r2SCAN run on fluorite-type PtSn2 in Fm-3m, Pb substituting for Sn, 1 in 16 finished: electronic density of states near the Fermi level (within about 0.4 eV) = 0.331 states/eV per atom
LDA run on Zr2Ru3PdSi3 in Amm2, V_{Ru}^{0} defect (site 2 of 2), 36-site supercell finished: electronic density of states near the Fermi level (within about 0.4 eV) = 0.548 states/eV per atom
LDA run on ZrTiSe4 in P2/m, Bi substituting for Se (next to 2 Ti and 1 Zr), 1 in 16 finished: electronic density of states near the Fermi level (within about 0.4 eV) = 0.397 states/eV per atom
PBEsol run on ZrTa2NbN4 in P-6m2, V_{Nb}^{0} defect, 32-site supercell finished: electronic density of states near the Fermi level (within about 0.4 eV) = 0.332 states/eV per atom
HSE06 run on A15 V3Pd, Pt_{V} defect, 1 of 24 replaced finished: electronic density of states near the Fermi level (within about 0.4 eV) = 0.791 states/eV per atom
OFR2 run on Ba3Fe2ZnO9 in P-3m1, Sr_{Ba} defect (site 1 of 2), 1 of 6 replaced finished: electronic density of states near the Fermi level (within about 0.4 eV) = 0.246 states/eV per atom, spin polarization near EF = -37.62 %, net spin magnetisation per cell = 12.34 Bohr magnetons, max. atomic spin moment ms = 2.356 Bohr magnetons
LDA run on Sb8Te3 in C2/m, N_{i}^{0} defect, 33-site supercell finished: electronic density of states near the Fermi level (within about 0.4 eV) = 0.256 states/eV per atom
WC run on khatyrkite (Al2Cu) finished: electronic density of states near the Fermi level (within about 0.4 eV) = 0.344 states/eV per atom
PBEsol run on TaMoC2 in P-3m1, Ge_{C} defect, 1 of 18 replaced finished: electronic density of states near the Fermi level (within about 0.4 eV) = 0.538 states/eV per atom
HSE06 run on TiV2NiSi2 in R-3m finished: electronic density of states near the Fermi level (within about 0.4 eV) = 0.530 states/eV per atom
LDA run on Cs2NbClI5 in I4mm finished: electronic density of states near the Fermi level (within about 0.4 eV) = 0.792 states/eV per atom
r2SCAN+SOC run on Ba2Au3Zn4Ge in P-4m2, Au_{Zn}^{0} defect (site 1 of 3), 30-site supercell finished: electronic density of states near the Fermi level (within about 0.4 eV) = 0.405 states/eV per atom
PBEsol run on ordered W0.5Mo0.5PSb in Cm, Te_{Sb} defect (next to 1 Mo, 1 P and 2 W), 8.33% Te substitution finished: electronic density of states near the Fermi level (within about 0.4 eV) = 0.292 states/eV per atom
LDA run on CoSn2 in I4/mcm, Hf substituting for Co, 1 in 8 finished: electronic density of states near the Fermi level (within about 0.4 eV) = 0.614 states/eV per atom
r2SCAN run on ordered SrMn2Si0.5Ge1.5 in Amm2 finished: electronic density of states near the Fermi level (within about 0.4 eV) = 0.396 states/eV per atom, spin polarization near EF = -0.58 %, arithmetic mean of the Voigt and Reuss shear moduli = 48.24 GPa, polycrystalline Young's modulus (Hill) = 114.6 GPa, max. atomic spin moment ms = 3.989 Bohr magnetons, SrMn2Ge2–SrMn2Si2 mixing energy (I4/mmm endmembers as reference) = 0.944 meV/atom
PBEsol run on C15 HfCo2 in Fd-3m, Pt substituting for Co, 1 in 16 finished: electronic density of states near the Fermi level (within about 0.4 eV) = 1.275 states/eV per atom
PBEsol run on TaMn4Al3 in P4/mmm finished: electronic density of states near the Fermi level (within about 0.4 eV) = 0.858 states/eV per atom, spin polarization near EF = -64.85 %, max. atomic spin moment ms = 1.969 Bohr magnetons
LDA run on NbFeB4 in P6/mmm, V_{Fe}^{0} defect, 24-site supercell finished: electronic density of states near the Fermi level (within about 0.4 eV) = 0.368 states/eV per atom
PBEsol run on HfTa2NbC4 in Pmm2, Ti_{Ta} defect (site 2 of 2), 1 of 8 replaced finished: electronic density of states near the Fermi level (within about 0.4 eV) = 0.311 states/eV per atom
r2SCAN+D4 run on AgTeO3 in C2/m finished: electronic density of states near the Fermi level (within about 0.4 eV) = 0.415 states/eV per atom
PBEsol run on HfZrTi2N4 in P4mm, Pb substituting for Ti (site 2 of 2), 1 in 8 finished: electronic density of states near the Fermi level (within about 0.4 eV) = 0.365 states/eV per atom
TM run on Hf4IrPd in P4/mcc finished: electronic density of states near the Fermi level (within about 0.4 eV) = 1.110 states/eV per atom
HSE06 run on ordered ScP0.5As0.5 in P4/mmm, Sn_{As} defect, 1 of 8 replaced finished: electronic density of states near the Fermi level (within about 0.4 eV) = 0.165 states/eV per atom
r2SCAN run on Fe3Si in Fm-3m, Mn_{Fe} defect (next to 4 Fe and 4 Si), 8.33% Mn substitution finished: electronic density of states near the Fermi level (within about 0.4 eV) = 0.751 states/eV per atom, spin polarization near EF = -43.39 %, net spin magnetisation per cell = 27.28 Bohr magnetons, max. atomic spin moment ms = 2.923 Bohr magnetons